DFT results

| compound | symmetry | system | theory | remark | result |
|---|---|---|---|---|---|
| Cr₂WRh₉ | P3̄m1, No. 164 | - | PBEsol | - | transverse speed of sound in a polycrystal 3.774 km/s; elastic Debye temperature 524.7 K |
| ordered Mg₀.₁₂₅Zn₀.₈₇₅O | P3m1, No. 156 | - | r2SCAN+D4 | - | calculated band gap 1.54 eV |
| TiWC | Pmn2₁, No. 31 | - | r²SCAN | - | formation energy -0.56 eV/atom |
| TaNbC | P31m, No. 157 | - | GAM | - | formation energy -0.22 eV/atom |
| YPtGe3 | I4mm | - | r2SCAN-L | - | volume 19.8 Å³/atom |
| YSc₄AlN₆ | Pmmm, No. 47 | - | LDA | - | volume 11.0 Å³/atom |
| Se₂S | C2, No. 5 | - | rVV10 | doubtful: it relaxed to a cell whose proportions differ from the given one's by over 8% | volume 25.7 Å³/atom |
| Y₂LuAlO₆ | R3̄, No. 148 | +2% biaxial strain in the (10-10) plane, other dimensions held | r²SCAN | - | calculated smallest direct gap 4.760 eV |
| Ca₂TlInBr₅Cl | P1, No. 1 | - | PBEsol | - | formation energy -1.66 eV/atom |
| BeHgZnS₃ | Imm2, No. 44 | -1.5% biaxial strain in the (100) plane | r²SCAN | - | lattice constant a 3.786 Å; lattice constant b 3.692 Å; lattice constant c 16.51 Å; density 5.342 g/cm³; mean distance to the nearest neighbour 2.264 Å; shortest distance from Hg to its first shell of neighbours 2.520 Å |
| Pt3Ni2Au | P4/mmm | at 10 GPa | PBEsol+SOC | - | density of states within about 0.2 eV of the Fermi level 1.315 states/eV per atom; largest spin moment on one atom 0.508 μB; largest orbital moment on one atom, in size 0.062 μB |
| ZrRuRhGa | F4̄3m, No. 216 | - | HSE06 | - | density of states within about 0.2 eV of the Fermi level 0.039 states/eV per atom |
| ZrTiPbO₂ | Cmcm, No. 63 | - | HSE06 | doubtful: the cell isn't fully relaxed | volume 15.9 Å³/atom |
| Ni₂Ag₃ | R3̄m, No. 166 | - | MACE-MPA-0 (machine-learned potential) | - | volume 15.3 Å³/atom |
| Ca₂YSe₃ | C2/m, No. 12 | - | N12 | - | volume 24.2 Å³/atom |
| RhPdZnAl | P4mm, No. 99 | +3% uniaxial strain along [110], other dimensions held | r²SCAN | - | lowest optical phonon at the zone centre (negative if imaginary) 106.9 cm⁻¹ |
| SrCu3O4 | Cmmm | -0.5% uniaxial strain along [010] | PBEsol | doubtful | energy relative to the unstrained cell 0.236 meV/atom; uniaxial stress, positive in tension -1.175 GPa |
| Sr₄Te₃ | R3̄m, No. 166 | - | PET-OMat-S+D3(BJ) (machine-learned potential) | - | bulk modulus 24 GPa |
| Ti₂AgCuAl₂ | P6̄m2, No. 187 | - | MACE-MPA-0 (machine-learned potential) | - | shear modulus (Hill average) 57.21 GPa; Young's modulus (Hill average) 145.2 GPa; elastic constant C11 223.9 GPa; elastic constant C12 87.42 GPa; elastic constant C13 59.87 GPa; elastic constant C33 127.9 GPa |
| BaHfSb₂O₈ | C2/m, No. 12 | - | WC | - | calculated band gap 2.58 eV |
| Ti3Sn | Pm-3m | - | HSE06 | - | volume 17.8 Å³/atom |
| MnPt₅ | Cmmm, No. 65 | - | LDA+SOC | - | magnetic moment 0.72 μB/atom |
| AlPt₅P | P4/mmm, No. 123 | - | PET-OMat-S (machine-learned potential) | - | volume 15.3 Å³/atom |
| CuAu-ordered Ga₀.₅Al₀.₅N | P4̄m2, No. 115 | +3.38% shear strain between [100] and [001] | PBEsol | - | calculated smallest direct gap 2.727 eV |